{"compound": "Zn transport along the coincidence interface of Ru(0001) with TiN(111), Ti-terminated", "system": "matched at 16:13 surface cells, rotated by 13.9°, TiN strained by 0.3% and 0.3%", "method": "r2SCAN meta-GGA", "remark": "this method missed its lab check; an idealized interface", "relative energy of substitutional Zn, referenced to the most stable Zn state there [eV]": 0.00, "relative energy of the substitutional Zn–vacancy pair on Ru sites, referenced to the most stable Zn state there [eV]": 1.50}
{"compound": "diffusion of Zn along the fcc Rh Σ5 (210)[001] symmetric tilt GB", "method": "r2SCAN meta-GGA", "remark": "this method missed its lab check", "relative energy of substitutional Zn, referenced to the most stable Zn state there [eV]": 0.00, "relative energy of the substitutional Zn–vacancy pair on Rh sites, referenced to the most stable Zn state there [eV]": 1.10, "Zn interstitial(cy) energy relative to the Zn ground-state configuration there [eV]": 0.55}